Q: What does r2SCAN give for Na3U3TaN8 [R-3m, no. 166]?
A: The magnetic moment is 0.0 μB/atom.

Task: estimate the r2SCAN result for Sr5CrN5 [C2/m].
Answer: magnetic moment 0.0 μB/atom

Q: What does r2SCAN+U give for V5O12 [P21/c, no. 14]?
A: The magnetic moment is 0.1 μB/atom.

Task: estimate the r2SCAN+U result for NaLiNi2F6 [R3, no. 146].
Answer: magnetic moment 0.0 μB/atom

Q: What does r2SCAN+U give for RbFeRu2O8 [C2/m, no. 12]?
A: The magnetic moment is 0.0 μB/atom.

Q: What does r2SCAN+U+rVV10 give for CsIn2CrCl6 [Pmn21, no. 31]?
A: The magnetic moment is 0.0 μB/atom.

Q: What does r2SCAN+U give for Li4FeSi2O7 [Cc, no. 9]?
A: The magnetic moment is 0.3 μB/atom.

Task: estimate the r2SCAN result for Fe2Ni5Rh5 [C2/m, no. 12].
Answer: magnetic moment 1.2 μB/atom

Task: estimate the r2SCAN result for La6Co13Pb [I4/mcm, no. 140].
Answer: magnetic moment 1.0 μB/atom

Task: estimate the r2SCAN+U+rVV10 result for PbMn5Br12 [C2/m].
Answer: magnetic moment 0.3 μB/atom

Q: What does r2SCAN give for SrPdAsO6 [P312, no. 149]?
A: The magnetic moment is 0.1 μB/atom.

Task: estimate the r2SCAN result for Zr3Ni12Ga [P4/mmm, no. 123].
Answer: magnetic moment 0.0 μB/atom

Task: estimate the r2SCAN result for UIr2Si2 [I4/mmm, no. 139].
Answer: magnetic moment 0.0 μB/atom

Q: What does r2SCAN give for MnRh6Pt [P4/mmm, no. 123]?
A: The magnetic moment is 0.0 μB/atom.

Q: What does r2SCAN give for Ti5IrPt4 [P4/mmm, no. 123]?
A: The magnetic moment is 0.0 μB/atom.

Q: What does r2SCAN give for Hf2FeAl3 [P63/mmc, no. 194]?
A: The magnetic moment is 0.0 μB/atom.